Simulation summary

Calculations on Mn4FeGe (C2/m) with r2SCAN yield a D_calc of 7.19 g/cm^3, an E_coh of 3.66 eV atom⁻¹ and a DOS at EF of 0.553 per eV per atom.

With r2SCAN, we obtain for FrYV₂O₇ (R3m, rhombohedral) a D_calc of 3.95 g/cm^3 and a signed distance to the hull of all other phases (positive above) of 31 meV per atom.

Calculations on MnPO₄·H₂O (C2/c, monoclinic) with r2SCAN+U yield a D_calc of 3.13 g/cm^3 and a signed distance to the hull of all other phases (positive above) of -45 meV per atom.

Calculations on SmScSb (I4/mmm, tetragonal) with PBE yield a D_calc of 6.54 g/cm^3, a signed distance to the hull of all other phases (positive above) of 17 meV per atom and a DOS at EF of 1.21 per eV per atom.